DFT results

compound & case & functional & remark & result \\
\hline
heavily Mo-doped ZnO (P6₃mc) at a doping level of 5.9×10²⁰ cm⁻³ (1.39% of Zn replaced) & periodic array of neutral dopants, at the undoped r2SCAN lattice, site symmetry 3m, no spin-orbit coupling & r2SCAN meta-GGA & not checked against measurements & energy shift on doping of the lowest component of the split valence band maximum in the majority-spin channel -0.297 eV; spectral weight of the lowest level of the split valence band edge (majority spin) 16 %; shift of the second-lowest majority-spin VBM-derived level upon doping 0.048 eV; VBM spectral weight in the second lowest of its split levels (majority spin) 74 % \\
1.3×10²¹ cm⁻³ Be-doped SiC (polytype 4H, P63mc, Si-site dopant fraction 2.78%) & periodic array of neutral dopants, site beside 4 C (hexagonal), at the undoped r2SCAN lattice, site symmetry 3m, no spin-orbit coupling & LAK on r²SCAN geometries & not checked against measurements; another form is close in energy, and other methods may prefer it & doping-induced shift of the lowest level of the split valence band edge (minority spin) -0.235 eV; minority-spin spectral weight of the lowest level of the split valence band edge 41 %; energy shift on doping of the second-lowest component of the split valence band maximum in the minority-spin channel 0.386 eV; spectral weight of the next-to-lowest minority-spin level formed by the splitting of the top of the valence band 58 % \\
cubic SrTiO$_{3}$ (Pm-3m) with a 4.17% H fraction on the O sublattice (2.1×10²¹ cm⁻³) & periodic array of neutral dopants, at the undoped r2SCAN lattice, no spin-orbit coupling & TASK on r²SCAN geometries & not checked against measurements & change in energy with doping of the lowest level arising from valence band edge splitting -0.559 eV; weight of the lowest split VBM level in the spectral function 9 %; E$_{v}$(doped) − E$_{v}$(undoped) for the second-lowest sublevel of the split edge -0.071 eV; Bloch spectral weight of the second level of the split VBM in order of increasing energy 37 %; energy shift with doping of the third-lowest level split from the valence band edge -0.012 eV; share of spectral weight in the third-lowest sublevel of the split VBM 33 % \\
Ti-doped 2H-MoSe$_{2}$ (P63/mmc) with 4.17% of Mo sites substituted (6.7×10²⁰ cm⁻³) & bulk layered crystal, periodic array of neutral dopants, at the undoped r2SCAN+rVV10 lattice, no spin-orbit coupling & TASK on r²SCAN+rVV10 geometries & not checked against measurements; its carriers are neither clearly free nor bound; the valence band edge is ill-defined & change in energy with doping of the lowest level arising from valence band edge splitting -0.515 eV; weight of the lowest split VBM level in the spectral function 13 %; E$_{v}$(doped) − E$_{v}$(undoped) for the second-lowest sublevel of the split edge 0.145 eV; Bloch spectral weight of the second level of the split VBM in order of increasing energy 85 % \\
Zr-doped 2H-MoTe$_{2}$ (P63/mmc) with 4.17% of Mo sites substituted (5.4×10²⁰ cm⁻³) & bulk layered crystal, periodic array of neutral dopants, at the undoped r2SCAN+rVV10 lattice, site symmetry mm2, no spin-orbit coupling & TASK on r²SCAN+rVV10 geometries & not checked against measurements; another form is close in energy, and other methods may prefer it & doping-induced shift of the lowest level of the split valence band edge (minority spin) -0.291 eV; minority-spin spectral weight of the lowest level of the split valence band edge 20 %; energy shift on doping of the second-lowest component of the split valence band maximum in the minority-spin channel -0.136 eV; spectral weight of the next-to-lowest minority-spin level formed by the splitting of the top of the valence band 7 %; doping-induced shift of the third-lowest split valence-band-edge level in the minority-spin channel 0.047 eV; weight in the minority-spin spectral function of the third-lowest split valence-band-edge level 35 % \\
bulk AlP (F-43m) in which 1.56% of the aluminum sites are occupied by zinc (impurity density 3.8×10²⁰ cm⁻³) & periodic array of neutral dopants, at the undoped r2SCAN lattice, no spin-orbit coupling & r2SCAN meta-GGA & not checked against measurements & change in energy with doping of the lowest level arising from valence band edge splitting -0.228 eV; weight of the lowest split VBM level in the spectral function 17 %; E$_{v}$(doped) − E$_{v}$(undoped) for the second-lowest sublevel of the split edge 0.094 eV; Bloch spectral weight of the second level of the split VBM in order of increasing energy 82 % \\
3C-SiC (F-43m) with Pb on 3.12% of the Si sites (1.5×10²¹ cm⁻³) & periodic array of neutral dopants, at the undoped r2SCAN lattice, no spin-orbit coupling & LAK on r²SCAN geometries & not checked against measurements & change in energy with doping of the lowest level arising from valence band edge splitting -0.609 eV; weight of the lowest split VBM level in the spectral function 13 %; E$_{v}$(doped) − E$_{v}$(undoped) for the second-lowest sublevel of the split edge 0.077 eV; Bloch spectral weight of the second level of the split VBM in order of increasing energy 83 % \\
In-doped diamond (Fd-3m) with [In] = 2.8×10²¹ cm⁻³ (1.56 at.% on C sites) & periodic array of neutral dopants, at the undoped r2SCAN lattice, no spin-orbit coupling & TASK on r²SCAN geometries & not checked against measurements; its carriers are neither clearly free nor bound; the valence band edge is ill-defined & energy shift on doping of the lowest component of the split valence band maximum in the majority-spin channel -0.903 eV; spectral weight of the lowest level of the split valence band edge (majority spin) 49 %; shift of the second-lowest majority-spin VBM-derived level upon doping 0.965 eV; VBM spectral weight in the second lowest of its split levels (majority spin) 45 % \\